First-principles data

When AcF8LaLi2 (I-4) is calculated with r2SCAN shifted to the HSE06 gap, the direct absorption onset at α = 1 μm⁻¹ is 9.56 eV, the theoretical excess of the optical onset over the energy gap is 0.01 eV, the direct absorption onset at α = 10 μm⁻¹ is 9.67 eV, the 589 nm absorption coefficient due to k-conserving transitions is 0.00 per μm and the theoretical maximum power conversion efficiency of a 0.5 μm thick solar cell from direct absorption is 0.0 %. When C4H7I2NS2 (Cc) is calculated with r2SCAN+rVV10 shifted to the HSE06 gap, the direct absorption onset at α = 1 μm⁻¹ is 3.24 eV, the theoretical excess of the optical onset over the energy gap is 0.05 eV, the direct absorption onset at α = 10 μm⁻¹ is 3.62 eV, the 589 nm absorption coefficient due to k-conserving transitions is 0.00 per μm and the theoretical maximum power conversion efficiency of a 0.5 μm thick solar cell from direct absorption is 2.5 %.